a shorted capacitor of tetragonal (P4mm) PbTiO3 (001) between Pt(001) electrodes (17 cation planes thick, ending in PbO, fcc Pt strained to fit the film, abrupt single-domain model, with La in place of all the outermost cations at its top interface, polarized away from the top interface) was studied in PBEsol on r2SCAN+rVV10 geometries (remark: not checked against measurements; a band edge is near the Fermi level in r2SCAN+rVV10, so carriers may spill into the film), where its out-of-plane internal field E_int in the film (positive if parallel to the polarization) equals -2.3 MV/cm. 4 Ir atoms clustered on an α-cristobalite SiO2(101) surface having 4.9 single surface hydroxyls (one OH per Si) per nm² (lowest-energy structure found, unreacted with the surface) was studied in rev-vdW-DF2 (remark: the same calculation in r2SCAN+rVV10 missed its lab check; rests on an intact structure that is metastable against reacting with the surface), where its E/atom above the bulk metal equals 3.51 eV, its Eb = (E_slab + n E_atom − E_cluster/slab)/n equals 4.20 eV and its E_frag (2 + 2 atoms, fragments adsorbed) equals 4.46 eV. the aqueous cleavage of the Si-Si bond of Si(OSiH3)3-SiH3 (a cluster model of silicon under its native oxide) by HF (3 further explicit waters, etchant at 1 mol/L, associative path) was studied in r2SCAN-D4/SMD//B3LYP-D4 (remark: this method missed its lab check), where its product-complex free energy at 25 °C, referenced to the free reactants equals -83.9 kJ mol⁻¹. Within r2SCAN+rVV10, one CH4 molecule in amorphous hydrogenated carbon (a-C:H) containing 36 at.% hydrogen (C96H54 model) (TS at the bottleneck of a single cell, center 1.52 Å from the nearest atom of the guest-free glass, closest contact d(H···H) = 1.38 Å) (remark: the glass is a bond-switching model) is found to have an ω_harm of the guest (highest mode, fixed host) of 3410 1/cm, a 2nd largest harmonic wavenumber of the guest species with the host immobilized of 3310 1/cm, a 3rd highest harmonic frequency from the guest-only partial Hessian of 3260 1/cm, a 4th highest harmonic vibrational wavenumber of the guest in the rigid glass of 3100 1/cm, a 5th highest harmonic vibrational wavenumber of the guest in the rigid glass of 1610 1/cm and a 6th highest harmonic vibrational wavenumber of the guest in the rigid glass of 1570 1/cm. Within harmonic transition-state theory on RPBE//rev-vdW-DF2, *RuO2 → *RuO + *O over Ru(0001) is found to have a log10(kf/s⁻¹) at 200 °C of 10.7, a log10(kf/s⁻¹) at 300 °C of 11.1, a log10(kf/s⁻¹) at 400 °C of 11.4, a lg(k_rev/s⁻¹) at 300 °C, site-normalised, unit coverages of 4.2 and a log10 of the reaction probability per gas-surface collision at 300 °C of 0.0. Within r2SCAN+rVV10, the (10-10) face of β-Si3N4, initially adsorbate-free, following HCl uptake of 6.8 molecules/nm² (1.32 nm² surface cell) (remark: a rebuilt layer, which a real surface needn't reach; from a provisional projection) is found to have a bond-averaged Cl-Si ICOHP for added Cl atoms with Si coordination number 1 of -7.42 eV and a mean Cl-Si bond order (ICOBI) for added Cl bonded to 1 Si of 0.85. A surface Hf atom (bonded to 4 F and 4 O; 2.3 Å below the adsorbate-free surface's top heavy atom) beside intact adsorbed MoO2Cl2 on fluorinated monoclinic HfO2(-111) surface (18.3 F/nm²) (surface concentration Γ = 0.76 nm⁻²) was studied in HSE06 ΔSCF on r2SCAN+rVV10 geometries (remark: its lab check passed, but had no case like this; the surface is metastable, as it has a lower form; a bond of the surface opens; less sure for a transition metal in a compound), where its Hf 4f7/2 chemical shift referenced to the substrate's own Hf 4f7/2 line equals 1.13 eV. Within HSE06 ΔSCF on r2SCAN+rVV10 geometries, a surface Si atom (bonded to Si, and to 2 F and N of the adsorbate; 1.2 Å above the adsorbate-free surface's top heavy atom) beside reacted NF3 (split into FN (on Si) and 2 × F (on Si)) on Si(100)-(2×1), with one H on each dimer atom (coverage 0.85 per nm²) (remark: other products may be lower) is found to have a Si 2p3/2 binding energy (referenced to the vacuum level of the adsorbate-free surface, calibrated to one measured line) of 106.98 eV and a Si 2p3/2 chemical shift referenced to the substrate's own Si 2p3/2 line of 3.07 eV. An O atom (bonded to 3 In; 3.97 Å from the defect) at interstitial H (charge -1; as a hydroxyl; nearest metals In at 2.3 Å, In at 2.6 Å, In at 2.7 Å, In at 2.8 Å and In at 3.0 Å) in In2O3 in the amorphous phase was studied in HSE06 on r2SCAN geometries (remark: such values missed their lab check; a learned potential made the glass; it may ionize in a larger cell; metals trap two of the electrons, and in HSE06 such forms are almost never as stable as charge +1; includes a lasting rearrangement of the glass), where its ¹⁷O quadrupole coupling constant (C_Q) equals 4.72 MHz. Within HSE06 (partly with r2SCAN force constants) + T-matrix and Boltzmann transport, a Sb-for-In substitution in wurtzite InN (space group P6_3mc, no. 186) (q = +2, defect density 1×10²⁰ cm⁻³, without phonon-carrier scattering, orientational average) (remark: the same calculation in r2SCAN missed its lab check on dopants that give free carriers; the defect's scattering is probably a little low) is found to have a lattice thermal conductivity κL at 300 K including only the force-constant perturbation of the defect of 84.7 W m⁻¹ K⁻¹. the (111) Ir surface (space group Fm-3m, no. 225) (unreconstructed surface) was studied in RPBE on rescaled PBEsol geometries (remark: not checked against measurements), where its electron work function equals 5.35 eV. Experimentally, Ir (fcc, Fm-3m) has a work function of 5.76 eV (single crystal, (111) face, field emission retarding potential). Within optB88-vdW//rev-vdW-DF2, the surface reaction TaCl5(a) → TaCl4(a) + Cl(a) on the N termination of ε-TaN(10-11) (remark: this method puts whole depositions too far uphill) is found to have a reaction energy E_rxn, non-interacting separate adsorbates of -1.76 eV. Within r2SCAN+rVV10, the TaN/ZnO/TaN stack in short circuit ((0001)-oriented wurtzite film, Ta-terminated (111) electrodes) (8 cation planes thick, rock-salt TaN strained to fit the film, single domain, planes counted from the interface that the polarization points away from) (remark: not checked against measurements; an interface reacted) is found to have an out-of-plane polar offset Δz(cation–anion) at cation plane 7 of 0.73 Å and an out-of-plane polar offset Δz(cation–anion) at cation plane 8 of -2.05 Å. Within HSE06, ScNi (space group Pm-3m) (remark: not checked against measurements; this method has a lower state, which isn't used) is found to have a G/A (ballistic) across (001) of 0.923 ×10¹⁵ S/m², a G/A (ballistic) across (110) of 1.05 ×10¹⁵ S/m², a G/A (ballistic) across (111) of 1.11 ×10¹⁵ S/m² and a direction-averaged specific Sharvin conductance of 1.04 ×10¹⁵ S/m². Within a mean-field microkinetic model on RPBE//rev-vdW-DF2 (worse than guessing on published processes), thermal ALD of Mo on Mo(110) using CpMo(CO)3H followed by (CH3)2NNH2 (doses: 10 Pa for 2 s then 100 Pa for 10 s, with 5 s purges) (remark: this model missed its lab check; the model has no sink for the precursor's carbon, so any that stays limits growth; no growth of Mo, with solid C favoured; that may be false, as this functional puts deposition too far uphill) is found to have a net number of Mo atoms deposited per unit area per cycle at 200 °C of 0.00 atoms/nm² and a net number of Mo atoms deposited per unit area per cycle at 400 °C of 0.00 atoms/nm². Within transition-state theory on rev-vdW-DF2//r2SCAN+rVV10, the reaction O-H* + MoCl5 → O-MoCl4* + HCl at a full inhibitor layer of methanesulfonic acid (bound by MeSO3H + OH* → CH3SO3* + H2O; 3.6 per nm²) on amorphous Al2O3 surface with an OH density of 7.2 nm⁻² (cell footprint 1.11 nm², gas pressure set to 10 Pa) (remark: not checked against measurements; a surface atom is drawn up, over an unknown barrier; an unconfirmed saddle; one patch of a glass that a learned potential made; other bonds change too; the slab has a lower form; with estimated vibrations) is found to have a log10 of the first-order rate constant for reaction of the adsorbed species, in s⁻¹, at 400 °C of -0.2. Within rev-vdW-DF2, surface decomposition of CH3CHCHC(CH3)O* to CH3CCHC(CH3)O* + H* on the Al termination of RuAl(100) (remark: this method missed its lab check) is found to have a transition-state energy relative to the adsorbed reactant of 1.37 eV and an ETS − E(gas-phase reactant) of -1.34 eV. Within binary-encounter-Bethe (BEB) theory on Hartree-Fock orbitals with an ωB97M-V threshold, gaseous PhOMe (name: anisole) (remark: not checked against measurements) is found to have a kiz (Maxwellian, Te = 2 eV) of 6.1e-16 m³/s, a kiz (Maxwellian, Te = 3 eV) of 3.9e-15 m³/s, a kiz (Maxwellian, Te = 5 eV) of 2.2e-14 m³/s and a kiz (Maxwellian, Te = 10 eV) of 1.1e-13 m³/s. Within HSE06 on r2SCAN geometries, an O atom (bonded to 2 In and 2 Zn; 3.63 Å from the defect) at an O vacancy holding two H (charge +2; as one H on metal and a hydroxyl; the missing O was bonded to 2 In and 2 Zn; nearest metals Zn at 1.9 Å, In at 2.0 Å, In at 2.3 Å, Zn at 3.0 Å and Zn at 3.5 Å) in amorphous In-Zn oxide (In:Zn = 1:2) (remark: such values missed their lab check; a learned potential made the glass) is found to have a ¹⁷O quadrupole coupling constant (C_Q) of 2.68 MHz. A Zn atom (neighbours O at 1.86, 1.93 and 1.94 Å; nearest metal Ga at 2.84 Å; 2.45 Å from the defect) at an O vacancy (charge +1; the missing O was bonded to 4 Zn; nearest metals Zn at 1.8 Å, Zn at 2.4 Å, Zn at 2.5 Å, Zn at 2.5 Å and Ga at 3.2 Å) in amorphous Ga-Zn oxide (Ga:Zn = 1:2) was studied in r2SCAN (remark: a learned potential made the glass; this form is never the stable one in HSE06), where its s-orbital spin population in the atom's PAW sphere equals 0.005 electrons, its p-orbital spin population in the atom's PAW sphere equals 0.007 electrons and its d component of the site-projected spin magnetisation (PAW sphere) equals 0.005 electrons. An O atom (bonded to 2 In and 2 Zn; 3.06 Å from the defect) at interstitial H (charge -1; as a hydroxyl; nearest metals Zn at 2.5 Å, In at 2.6 Å, In at 2.6 Å, Ga at 2.7 Å and Zn at 2.9 Å) in In-Ga-Zn oxide (amorphous, 5:1:6 metal atomic ratio) was studied in r2SCAN (remark: such values missed their lab check; a learned potential made the glass; it may ionize in a larger cell; metals trap two of the electrons, and in HSE06 such forms are almost never as stable as charge +1), where its ¹⁷O quadrupole coupling constant (C_Q) equals 3.94 MHz and its electric field gradient asymmetry parameter equals 0.19. Within B2GP-PLYP-D3(BJ)//ωB97X-D3(BJ), the gas-phase dissociative electron attachment e⁻ + SiH3I → SiH3 + I⁻ (remark: not checked against measurements) is found to have a minimum energy thermochemically required for the reaction at 0 K of 0.19 eV. Within rev-vdW-DF2//r2SCAN+rVV10, Ru(EtCp)2 adsorbed on bare Ge(100), with buckled dimers (p(2×2)) (not dissociated, surface concentration 0.78E14 cm-2) (remark: the same calculation in r2SCAN+rVV10 missed its lab check) is found to have an E_slab+ads − E_slab − E_ads,free of -0.95 eV. Within PBEsol, Mg5Ga2 (space group Ibam, no. 72) (at the r2SCAN equilibrium geometry, lattice constants ordered c < a < b) is found to have an average Fermi velocity of 8.22 ×10⁵ m/s. Within DD-r2SCAN, a Cu-for-Al substitution in rhombohedral LaAlO3 (charge-state-specific ground-state geometry) (remark: rough, as the host's stress is far from linear; not checked against measurements) is found to have a pressure derivative of the (-1/-2) level position above the valence-band maximum of 38 meV/GPa and a pressure coefficient of the (-1/-2) transition level relative to the conduction band, as depth below the CBM of -47 meV/GPa. Within HSE06, a C-for-O substitution in zincite (ZnO) (charge-state-specific ground-state geometry) (remark: it may have changed its form; not checked against measurements) is found to have a (0/-1) charge transition level above the VBM at -2% biaxial strain in the (001) plane of 2.257 eV. Within harmonic transition-state theory on optB88-vdW//rev-vdW-DF2, the conversion of adsorbed MoCl4 and adsorbed SiI3 into adsorbed MoCl3 and adsorbed SiClI3 on Si-terminated tetragonal MoSi2(112) (remark: the same calculation in rev-vdW-DF2 missed its lab check on barriers; the surface itself rearranges; further bonds break past the saddle) is found to have a 200 °C forward rate constant per site at unit coverages, log10(k/s⁻¹) of 8.5, a 300 °C forward rate constant per site at unit coverages, log10(k/s⁻¹) of 9.2 and a 400 °C forward rate constant per site at unit coverages, log10(k/s⁻¹) of 9.8. a SrTiO3-based perovskite alloy with 1 Y on the Ti sublattice and 1 F on the O sublattice per 4 formula units (lowest-energy configuration found, zero stress, space group P1, pseudocubic axes with a ≤ b ≤ c) was studied in PBEsol (remark: not checked against measurements), where its cell parameter a equals 3.938 Å, its b equals 4.005 Å, its c equals 4.041 Å, its V_cell/Z equals 63.72 Å^3, its average M–X–M angle between connected octahedra equals 161.0 degrees and its max. cell-angle deviation from 90° equals 0.4 degrees. cyclo[CCCHCHCH] adsorbed on Al-terminated γ-TiAl(110) was studied in optB88-vdW//rev-vdW-DF2 (remark: the same calculation in rev-vdW-DF2 missed its lab check), where its E_form using CH4 gas and H2 gas as references equals 5.29 eV. Within ωB97M-V//ωB97X-D3(BJ), the bimolecular gas-phase exchange Ir(CH2CHCH2)(CO)3 + SiH2Cl2 → IrCl(CO)3 + SiH2ClCH2CHCH2 is found to have an Eckart transmission coefficient for the highest-energy transition state at 100 °C of 1, an Eckart transmission coefficient for the highest-energy transition state at 200 °C of 1, an Eckart transmission coefficient for the highest-energy transition state at 300 °C of 1 and an Eckart transmission coefficient for the highest-energy transition state at 400 °C of 1. Within r2SCAN, an In atom (bonded to 5 O; 3.53 Å from the defect) at interstitial H (charge -1; as a hydroxyl; nearest metals In at 2.6 Å, Ga at 2.6 Å, Ga at 3.1 Å, In at 3.3 Å and Ga at 3.4 Å) in low-density a-InGaZnO4 (ρ = 5.53 g/cm³) (remark: such values missed their lab check, which had only other elements; a learned potential made the glass; metals trap two of the electrons, and in HSE06 such forms are almost never as stable as charge +1) is found to have a ¹¹⁵In NQCC (C_Q) of 232 MHz and an electric field gradient asymmetry parameter of 0.71. the aqueous cleavage of the Si-N bond of Si(NH2)3-NHBH2 (a cluster model of SiBN) by F⁻ (3 further explicit waters, etchant at 1 mol/L, associative path) was studied in r2SCAN-D4/SMD//B3LYP-D4 (remark: this method missed its lab check; the change with temperature is unreliable; ωB97M-V's Si-N barriers are far below those from measured etch rates), where its log10 of the Eyring rate constant per bond (s⁻¹) at 80 °C and 1 M etchant equals -3.6.